## La2Sm2CdZnPdPtO12 (space group P-1)
HSEsol results
ΔH_f: -2.29 eV/atom

## defect chalcopyrite HgIn2Se4
r2SCAN+rVV10 results
incompressibility: 34 GPa

## triclinic K13Ga19S32 (space group P1)
r2SCAN+rVV10 results
volume per atom: 24.2 Å^3/atom

## Co2Ge3SbO12 (space group Cmm2)
r2SCAN+U results
volume per atom: 9.5 Å^3/atom

## (0 0 1) tetragonal BaPr2Sc2O7 surface (space group P42/mnm), against: Si
band alignment in G0W0 (on r2SCAN's bands) results
remark: from the mean of two faces 1.4 eV apart; 4f levels left out
G₀W₀ ionisation potential (IP): 5.75 eV
E_vac − E_CBM (G_0W_0): -0.21 eV
CBO vs Si (G0W0, most stable face): 4.82 eV
G0W0 hole injection barrier from silicon at the most stable surface: -0.19 eV
lower of the G0W0 electron and hole injection barriers from silicon: -0.19 eV

## W(N3)6 (space group P-3), (0001) surface
r2SCAN+rVV10 results
remark: perhaps lowered by a distortion
γ_surf: 0.11 J m⁻²

## rhombohedral NiSc7S6 (space group R-3)
r2SCAN results
total magnetic moment per atom: 0.00 μB/atom

## orthorhombic Ni2RuTaRe2O11F (space group Amm2)
r2SCAN results
remark: the magnetic order is undecided
maximum on-site magnetic moment: 1.63 μB
μ_0M_s: 0.24 T
abs(P(E_F)): 100 %
E(lowest non-FM order) − E(FM): 2 meV per magnetic atom

## monoclinic Ba3BeO3(O2) (space group P21)
PBEsol results
volume per atom: 18.0 Å^3/atom

## V5W3O20 (space group P1)
r2SCAN+U results
remark: the magnetic order is undecided
maximum on-site magnetic moment: 0.69 μB
μ_0M_s: 0.10 T
E(lowest non-FM order) − E(FM): 0.0 meV per magnetic atom

## orthorhombic Zr4BN (space group Cmmm)
r2SCAN results
modulus of rigidity (G): 76 GPa
tensile modulus: 196 GPa

## (1 1 0) cubic Ru2VSi surface (space group Fm-3m), slab: large
RPBE results
DFT-RPBE adsorption energy E_ads of C: 1.77 eV
DFT-RPBE adsorption energy E_ads of O: -0.96 eV
RPBE adsorption energy of C relative to that of O: 2.73 eV